Calculated properties

Calculations on δ-titanium mononitride(001) surface (thickness t = 14.9 Å) with GGA-PBEsol (remark: doubtful: it includes the strain energy of another functional's geometry) yield a surface energy σ of 1.6 J m-2. With r2SCAN+rVV10, we obtain for Ti2NbN3(001) surface (space group I4/mmm) (thickness t = 19.2 Å) (remark: doubtful: it includes the strain energy of another functional's geometry) a surface energy σ of 1.8 J m-2. Calculations on the (11-20) surface of YAl2Si2 (space group P-3m1) (6.3 Å film) with WC (remark: doubtful: it includes the strain energy of another functional's geometry) yield a surface energy σ of 1.2 J m-2. Calculations on the (010) surface of GaB2N2As (space group Cm) (4.5 Å film) with PET-MAD-S 1.6+D3(BJ) (machine-learned potential) yield a surface energy σ of 0.8 J m-2. Calculations on Si3C(11-20) surface (space group R3m) (thickness t = 9.9 Å) with PET-OMat-S (machine-learned potential) yield a surface energy σ of 0.8 J m-2. With WC, we obtain for Ti2CuAl(110) surface (space group Pmmm) (thickness t = 9.2 Å) (remark: doubtful: it includes the strain energy of another functional's geometry) a surface energy σ of 1.9 J m-2. Calculations on Cu2InAlSe4(11-20) surface (space group P-3m1) (thickness t = 9.9 Å) with DFT-LDA (remark: doubtful: it includes the strain energy of another functional's geometry) yield a surface energy σ of 0.3 J m-2. With r2SCAN meta-GGA, we obtain for Ni3Te2(010) surface (space group P21/m) (thickness t = 7.6 Å) (remark: doubtful: it includes the strain energy of another functional's geometry) a surface energy σ of 0.8 J m-2. With MACE-MPA-0 (machine-learned potential), we obtain for MgNiF4(100) surface (space group Cmmm) (thickness t = 13.2 Å) a surface energy σ of 0.8 J m-2. Calculations on Cd2HgZn2S5(11-20) surface (space group R3m) (thickness t = 8.0 Å) with GGA-PBEsol yield a surface energy σ of 0.3 J m-2. With GGA-PBE, we obtain for CrWB2(010) surface (space group Amm2) (thickness t = 6.1 Å) (remark: doubtful) a surface energy σ of 3.9 J m-2. With GGA-PBE, we obtain for Ti4C3N(11-20) surface (space group R-3m) (thickness t = 4.5 Å) (remark: doubtful: it includes the strain energy of another functional's geometry) a surface energy σ of 3.6 J m-2. With r2SCAN meta-GGA, we obtain for CdZnTe2(100) surface (space group Pmn21) (thickness t = 9.0 Å) a surface energy σ of 0.2 J m-2. Calculations on In2PAs(110) surface (space group I-42d) (thickness t = 6.3 Å) with PBE+D3(BJ) (remark: doubtful: it includes the strain energy of another functional's geometry) yield a surface energy σ of 0.8 J m-2. With SevenNet-l3i5 (machine-learned potential), we obtain for the (100) face of barium metatantalate (BaTa2O6) (space group Pbam) (thickness t = 6.1 Å) a surface energy σ of 0.8 J m-2. Calculations on NbMoAs4(100) surface (space group C2/m) (thickness t = 4.2 Å) with r2SCAN+rVV10 (remark: doubtful: it includes the strain energy of another functional's geometry) yield a surface energy σ of 0.8 J m-2. Calculations on 2H-gallium antimonide(10-10) surface (thickness t = 11.2 Å) with WC (remark: doubtful: it includes the strain energy of another functional's geometry) yield a surface energy σ of 0.5 J m-2. With EAM (force field), we obtain for γ-nickel(110) surface (thickness t = 11.0 Å) a surface energy σ of 1.7 J m-2. When Ni (Fm-3m) is measured, the mean surface energy is 1.9 J/m² (solid-vapour, near melting point). Calculations on wurtzite cadmium(II) sulfide(11-20) surface (thickness t = 6.3 Å) with GGA-PBE yield a surface energy σ of 0.3 J m-2. Calculations on the (110) surface of TiGeSi (space group F222) (6.4 Å film) with PET-OMAD-S (machine-learned potential) yield a surface energy σ of 1.8 J m-2. Calculations on Li2PdIn(110) surface (space group F-43m) (thickness t = 4.5 Å) with GGA-PBEsol yield a surface energy σ of 0.9 J m-2. Calculations on the (100) surface of LaIrSi3 (space group I4mm) (4.3 Å film) with GGA-PBEsol yield a surface energy σ of 1.5 J m-2. With GGA-PBEsol, we obtain for LaMnSi2(001) surface (space group Cmcm) (thickness t = 10.0 Å) a surface energy σ of 1.6 J m-2. With GGA-PBEsol, we obtain for In2Ga3PAs4(11-20) surface (space group R3m) (thickness t = 8.2 Å) a surface energy σ of 0.6 J m-2. With GGA-PBE, we obtain for baddeleyite-type titania(001) surface (space group P21/c) (thickness t = 9.9 Å) (remark: doubtful: it includes the strain energy of another functional's geometry) a surface energy σ of 0.6 J m-2. As measured, TiO2 (rutile, P42/mnm) has a mean surface energy of 2.2 J/m² (anhydrous surface). Calculations on Ag2CuSn(010) surface (space group Pm) (thickness t = 6.9 Å) with GGA-PBEsol yield a surface energy σ of 0.8 J m-2. Calculations on ZrOs2(10-10) surface (space group P63/mmc) (thickness t = 9.0 Å) with DFT-LDA (remark: doubtful: it includes the strain energy of another functional's geometry) yield a surface energy σ of 3.4 J m-2. Calculations on the (010) surface of orthorhombic MgSiN2 (space group Pna21) (9.7 Å film) with PET-OMat-S (machine-learned potential) yield a surface energy σ of 2.0 J m-2. Calculations on CoFe(110) surface (space group Pm-3m) (thickness t = 3.9 Å) with MEAM (force field) yield a surface energy σ of 2.4 J m-2. Calculations on RuRh(11-20) surface (space group R-3m) (thickness t = 4.0 Å) with revPBE (remark: doubtful: it includes the strain energy of another functional's geometry) yield a surface energy σ of 2.4 J m-2. Calculations on TiAl4(100) surface (space group C2/m) (thickness t = 10.8 Å) with r2SCAN+rVV10 (remark: doubtful: it includes the strain energy of another functional's geometry) yield a surface energy σ of 1.7 J m-2. With DFT-LDA, we obtain for phenacite-type germanium(IV) nitride(0001) surface (thickness t = 7.7 Å) (remark: doubtful: it includes the strain energy of another functional's geometry) a surface energy σ of 2.3 J m-2.